First-principles data

Formula & Space group & Method & Result \\
\hline
Ti3Nb3W2O16 & C2 & optB86b-vdW & enthalpy of formation -2.71 eV per atom \\
ScZrFe4 & F-43m & r2SCAN, with independent particles & 193 nm k value of the film 2.03; film RI at 193 nm 0.98 \\